First-principles data

MoAlB [C2/c], Pb substitutional on Al (Pb_Al), 1 out of 10 by vdW-DF-C09 (remark: doubtful: it includes the strain energy of another functional's geometry) => substitution energy 3.34 eV
ordered In0.5Al0.5N [Cm], Si substitutional on N (Si_N) (next to 3 Al and 1 In), biaxially strained by +1% in the ordered crystal's own (10-10) plane, 1 out of 16 by PBEsol+D3 (remark: doubtful: it includes the strain energy of another functional's geometry) => substitution energy 4.81 eV
PtAl2 [I4/mmm], Cu substituting for Pt, under +1% of biaxial strain in the (001) plane, 1 in 8 by PBEsol => substitution energy 2.13 eV
L12 VPt3, Ta substitutional on vanadium (Ta_V), 1 out of 8 by MACE-MPA-0 (machine-learned potential) => substitution energy -0.71 eV